DFT results

When BaSrZrTiO6 (Pmm2, No. 25) ((001)-plane biaxial strain: +3%) is calculated with rigid-ion Morse (force field) (remark: doubtful), the V/N is 14.2 Å3/atom.
We ran r²SCAN on Zn2SeTe (Pmmm) and found that its formation energy from the elements is -0.33 eV per atom.
When a sheet of Ge2SSe (biaxial strain ε∥ = +2%) is calculated with SevenNet-l3i5 (machine-learned potential), the minimum optical phonon frequency ω_min at the Γ point (imaginary modes negative) is 62.44 cm^-1.
When a sheet of Sn2VSe6 is calculated with BLYP, the mean density of states in a window of roughly ±0.2 eV centred on EF is 0.487 states/eV per atom, the spin polarization around the Fermi energy is 50.85 % and the maximum local spin moment is 1.049 μ_B.
When Li2NiAlO4 (C2/m, No. 12) ((001)-plane biaxial strain: -1.5%) is calculated with GGA-PBEsol, the net magnetization is 0.12 μB/atom.
We ran revPBE+D3 on rutile germanium oxide (P4_2/mnm, No. 136) ((001)-plane biaxial strain: -2%) and found that its E(ε) − E(0) is 8.156 meV atom⁻¹ and its average of the two in-plane principal stresses (tension taken as positive) is -6.762 GPa.
We ran PW91 on LuYAl2O6 (Fm-3m, No. 225) and found that its calculated band-gap energy is 3.02 eV.
When In3GaSe2S2 (P3m1, No. 156) (pressurized to 1.5 GPa) is calculated with PBE+D3(BJ), the a is 3.849 Å, the lattice constant c is 15.80 Å, the mass per unit volume is 5.212 g/cm^3, the mean nearest-neighbour distance is 2.537 Å, the shortest center-to-vertex distance in the Ga coordination polyhedron is 2.492 Å and the maximum distance from Ga to its first-shell neighbors is 2.607 Å.